DFT results

compound & case & theory & remark & result \\
\hline
antipolar o-HfO2 (001) film (Pbca, freestanding, 6 cation layers thick) & hkl in the 10.0 × 5.2 × 5.0 Å cell setting, NH-for-O substitution at 2 per 52 Å² on each face & one-shot HSE06 on r2SCAN+rVV10 orbitals and geometries & not checked against measurements; sensitive to the arrangement of H; the k-mesh can miss a band edge & ionisation energy (mean of both faces) 6.70 eV; electron affinity (mean of both faces) 1.71 eV; computed band gap (counting any surface states) 4.98 eV \\
freestanding ZrO2 membrane with (011) faces and 8 cation layers, derived from the monoclinic P21/c polymorph & clean surface & HSE06 on r2SCAN+rVV10 geometries & this method missed its lab check; the k-mesh can miss a band edge & ionisation energy (from the bulk band edge, mean of both faces) 6.94 eV \\
free-standing (011) slab of polar orthorhombic (Pca21) Hf0.5Zr0.5O2 with 6 cation layers & Ps along c, interleaved Hf and Zr atomic layers, H⁺(ads) on the negative surface and OH⁻(ads) on the positive, 1 each per 37 Å² cell & r2SCAN+rVV10 & the same calculation in HSE06 missed its lab check; sensitive to the arrangement of H; the k-mesh can miss a band edge & ionisation energy (from the bulk band edge, polarization's positive face) 7.29 eV; ionisation energy (from the bulk band edge, polarization's negative face) 6.19 eV \\
a free-standing (100) film of 4 cation layers cut from anatase (I41/amd) TiO2 & bare & r2SCAN+rVV10 & the same calculation in HSE06 missed its lab check; the k-mesh can miss a band edge & ionisation energy (from the bulk band edge, mean of both faces) 7.30 eV \\